DFT results

r2SCAN+rVV10 gives monoclinic Zn₂SrBa₂P₄ (C2/m) a shear modulus of elasticity of 34.1 GPa, a Young's modulus of 85.1 GPa, a Poisson's coefficient ν of 0.25, a crystal density of 4.66 g/cm^3, a bulk modulus of elasticity of 55.5 GPa and an A^U of 0.38.
r²SCAN predicts that tetragonal GaPt₂YSi (P4/nmm) has a shear modulus of elasticity of 36.0 GPa, a Young's modulus of 100 GPa, a Poisson's coefficient ν of 0.39, a crystal density of 10.8 g/cm^3, a bulk modulus of elasticity of 153 GPa and an A^U of 3.0.
r²SCAN predicts that rhombohedral Rh₉WTi₂ (R3m) has a shear modulus of elasticity of 140 GPa, a Young's modulus of 359 GPa, a Poisson's coefficient ν of 0.28, a crystal density of 11.9 g/cm^3, a bulk modulus of elasticity of 271 GPa and an A^U of 0.15.
r2SCAN+rVV10 gives triclinic C₁₆H₆F₁₀N₂ (P1̄) a shear modulus of elasticity of 6.1 GPa, a Young's modulus of 16.0 GPa, a Poisson's coefficient ν of 0.32, a crystal density of 1.96 g/cm^3, a bulk modulus of elasticity of 13.4 GPa and an A^U of 2.6.